Calculated properties

- Co(CH₂CHCH₂)(CO)₃* + O* → Co(CO)₃* + CH₂CHCH₂O* on Co(0001): optB88-vdW//rev-vdW-DF2 (remark: the same calculation in rev-vdW-DF2 missed its lab check; a ligand is bound by another atom than usual; only an estimate, as no saddle converged) activation barrier with respect to the separately adsorbed reactants 1.54 eV
- adsorbate-free θ-phase TaN(0001) with Ta as the top layer, ordered monolayer of the carboxylic acid C13H26O2 (R-COOH → RCOO* + ½ H2, R = dodecyl), 1-molecule cell, 4.48 molecules/nm²: optB88-vdW on rev-vdW-DF2 geometries (remark: not checked against measurements; noisy by about 0.05 eV) substrate workfunction (WF) before SAM deposition 5.26 eV
- TaB₂ (tantalum diboride) (#191), rhodium at the tantalum position (Rh_{Ta}): r²SCAN Bader charge on Rh -0.15 e, Rh site moment, m(Rh) 0 μ_B, defect relaxation volume 2.4 Å^3, closest Rh-B contact 2.14 Å
- bare Ni(111), ordered monolayer of the carboxylic acid C12H24O2 (R-COOH → RCOO* + ½ H2, R = undecyl), 5.5 molecules per nm², 2 per cell: BEEF-vdW on rev-vdW-DF2 geometries (remark: this kind of calculation missed its lab check; such changes were mostly too negative) Φ_coated − Φ_uncoated -1.30 eV
- rhombohedral lanthanum aluminium oxide (#167), lithium at the aluminum position (Li_{Al}): DD-RSH-CAM (remark: r2SCAN misplaces the host's 4f levels; the host's gap may be too wide) (2+/0) transition level above the valence band 1.28 eV, (2+/0) transition level below the conduction band 5.13 eV, (0/2-) transition level above the valence band 1.51 eV, (0/2-) transition level below the conduction band 4.91 eV
- reaction AlH3(N(CH3)3)* → AlH2(N(CH3)3)* + H* on Al/Ir-terminated IrAl(110) precovered with 15.6 Ir per nm², surface cell area 1.02 nm²: RPBE//rev-vdW-DF2 transition-state energy relative to the gas-phase reactant -2.86 eV
- hydroxyl-terminated alpha-Al₂O₃(0001) with 5.1 terminal and 5.1 bridging OH groups per square nanometer, O atom (bonded to C, and to Al of the surface) of intact adsorbed acetylacetone (enol), coverage = 0.73/nm2: r2SCAN ΔSCF on r2SCAN+rVV10 geometries (remark: not checked against measurements; a bond of the surface opens) O 1s core-electron binding energy (CEBE) shift referenced to O attached to C in an isolated Hacac molecule 1.28 eV, initial-state part of the O 1s shift (relative to O bonded to C in gaseous Hacac) 2.17 eV, O 1s CLS, final-state (screening) term, relative to O bonded to C in gaseous Hacac -0.89 eV
- Ga7AlAs8 (F-43m), interstitial Si, an ordered alloy: DD-RSH-CAM (remark: the guest may have taken a host atom's site) shortest Si–As bond length, q = +4 2.36 Å